[r2SCAN+rVV10] Co3Fe5 in P4/mmm, #123, V_{Co}^{0} (site 1 of 2), 32-atom cell, Fe-rich growth conditions (remark: doubtful: it includes the strain energy of another functional's geometry): energy of formation = 1.93 eV
[HSE06 hybrid DFT] La2Pd5Ge2 in P4/mmm, neutral Pd-on-La antisite (12-fold site), 36-atom cell, from the pure elements (remark: doubtful: it includes the strain energy of another functional's geometry): energy of formation = 3.10 eV
[DFT (PBEsol)] GaPtSi in F-43m, #216, V_{Si}^{0}, supercell size: 48 atoms, reference: pure elements (remark: doubtful): energy of formation = 1.26 eV
[r2SCAN meta-GGA] Mo3TaW2 in P4/mmm, #123, V_{W}^{0}, supercell size: 24 atoms, reference: pure elements (remark: doubtful): energy of formation = 4.16 eV
[HSE06 hybrid DFT] potassium uranate in I4/mmm, #139, V_{U}^{0}, supercell size: 35 atoms, reference: pure elements (remark: doubtful: it includes the strain energy of another functional's geometry): energy of formation = 23.76 eV
[r2SCAN+SOC] Ru6Si5Ti in C2/m, #12, V_{Si}^{0} (site 1 of 3), supercell size: 36 atoms, reference: pure elements (remark: doubtful: it includes the strain energy of another functional's geometry): energy of formation = 1.31 eV
[DFT-LDA] BaBiO6Rh in P312, #149, V_{O}^{0}, supercell size: 27 atoms, reference: pure elements (remark: doubtful: it includes the strain energy of another functional's geometry): energy of formation = 1.84 eV
[PET-OMAD-S (machine-learned potential)] SnTe5Tl2 in Fmmm, #69, Tl_{Te}^{0} (site 2 of 4), supercell size: 32 atoms, reference: pure elements: energy of formation = 0.00 eV